First-principles data

Within MACE-MPA-0 (machine-learned potential), the (11-20) surface of hexagonal ScPtNiGa (space group P-6m2, #187) (slab thickness = 4.1 Å) is found to have a surface energy γ of 1.36 J/m^2.

A neutral chlorine vacancy (V_Cl) (next to 2 Mg and 1 Mn) in monoclinic MgMn2Cl6 (space group C2/m, #12) (36-atom supercell, elemental reference states) was studied in r²SCAN+rVV10 (remark: not the ground state; doubtful: the run may have ended in a false, metastable or unconverged electronic or spin state), where its E_form equals 4.88 eV.

Within HSE06, a neutral Zn-on-Au antisite (next to 1 Zn) in Ba6PtAu2Zn (space group R3) (30-atom cell, from the pure elements) (remark: doubtful: it includes the strain energy of another functional's geometry) is found to have an E_form of 1.32 eV.

The (11-20) surface of hexagonal Sr3NBi (space group P63/mmc, #194) (slab thickness = 7.2 Å) was studied in HISS+SOC (remark: doubtful: it includes the strain energy of another functional's geometry), where its surface energy γ equals 0.66 J/m^2.

Within TASK, CsMg2Cd2As3 (space group Pmmm) is found to have a calculated widest DOS gap near the Fermi level E_F of 1.719 eV and a calculated occupied-unoccupied gap of 1.719 eV.

Within rMS-RPBEl, the (001) surface of tetragonal Ta4Mo (space group I4/mmm, #139) (slab thickness = 8.2 Å) (remark: doubtful: it includes the strain energy of another functional's geometry) is found to have a surface energy γ of 2.94 J/m^2.

The (10-10) surface of La3ZnIn2 (space group P-3m1) (4.7 Å film) was studied in HSE06 (remark: doubtful: it includes the strain energy of another functional's geometry), where its surface energy γ equals 0.88 J/m^2.

Within HSE06, the (100) surface of Sr4Bi2O (space group I4mm) (5.0 Å film) is found to have an ionization energy of 2.66 eV.

Antimony on a lattice site (Sb_Pd) in face-centered cubic palladium (1 out of 27) was studied in r²SCAN-L (remark: doubtful: it includes the strain energy of another functional's geometry), where its ΔE_sub equals -1.87 eV.

The (100) surface of PtCu3 (space group I4/mmm) (3.7 Å film) was studied in HSE06, where its work function Φ equals 4.76 eV.

A neutral arsenic vacancy (V_As) (site 2 of 3) in tetragonal ordered In0.2Ga0.8As (space group I-4m2, #119) (calculated in a cell of 30 atoms) was studied in HSE06, where its calculated widest DOS gap near the Fermi level E_F equals 0.501 eV and its calculated occupied-unoccupied gap equals 0.000 eV. In the lab, In0.2Ga0.8As (alloy, F-43m) shows a band gap of 1.13 eV (film, 300 K, direct; epitaxial single crystal on (100) GaAs, n = 1e17-1e18 cm-3, electroreflectance).

The (100) surface of CsCo2P2 (space group I4/mmm) (12.7 Å film) was studied in GGA-PBEsol, where its density of electronic states g(E) within roughly 0.2 eV on either side of the Fermi level equals 0.427 states/eV per atom, its spin polarization around the Fermi energy equals 1.83 % and its largest local magnetic moment (spin contribution) equals 0.522 μB.